With r2SCAN, we obtain for Ti8H7 (Fm-3m, no. 225) a net magnetic moment of 0.0 μB per atom.
Calculations on KWF6 (Imm2, no. 44) with r2SCAN+U (remark: the magnetic order is undecided) yield a largest atomic moment of 0.42 μB, a magnetisation of 0.08 T and a lead of parallel spins over the best other order of 0.0 meV per magnetic atom.
With PBE, we obtain for MnFeP4 (P2_12_12, no. 18) a formation energy of -0.5 eV per atom.
With HSEsol, we obtain for CsAgCl3 (I4/mmm, no. 139) a theoretical least direct gap of 0.41 eV, a density of 4.15 g/cm³ and an energy above competing phases of -39 meV/atom.
Calculations on ErAgP2Se6 (P-31c, no. 163) with r2SCAN+rVV10 (remark: 4f moments left out) yield a net magnetic moment of 0.0 μB per atom.
With r2SCAN+rVV10, we obtain for CuGaSnSe4 (I-4, no. 82) a volume of 25 Å³ per atom.
Calculations on LiI (C2/c, no. 15) with PBE yield an energy above competing phases of 34 meV/atom.
Calculations on TlMnF4 (P-1) with r2SCAN+U+rVV10 (remark: the magnetic order is undecided) yield a net magnetic moment of 0.0 μB per atom.
With HSE06, we obtain for RaBaFe2O5 (Immm, no. 71) a theoretical least direct gap of 2.17 eV.
With r2SCAN+rVV10, we obtain for Cs2HgSiO4 (C2, no. 5) a density of 6.29 g/cm³, an energy above competing phases of 36 meV/atom and a cohesive energy of 4.30 eV/atom.
With PBEsol, we obtain for zavaritskite (BiOF) a formation energy of -1.8 eV per atom.
With r2SCAN, we obtain for Sr2CoO2Cl2 (I4/mmm, no. 139) a density of 4.50 g/cm³, an energy above competing phases of 0 meV/atom and a cohesive energy of 4.82 eV/atom.